First-principles data

Within B2GP-PLYP-D3(BJ)//ωB97X-D3(BJ), e⁻ + C2H6 → [CH3]⁻ + CH3 (DEA, gas phase) (parent molecule: ethane) (remark: not checked against measurements) is found to have a thermochemical reaction threshold ΔE(0 K) of 3.75 eV.